When three-coordinated O vacancy next to the Mg dopant in HfO2 (Δμ(O) = −2 eV) is calculated with VASP (PBEsol, Makov-Payne), the first-electron trap depth is 0.669 eV, the E_rel (first electron) is 1.03 eV, the defect correlation energy U is 0.572 eV and the binding energy (BE) is 1.79 eV.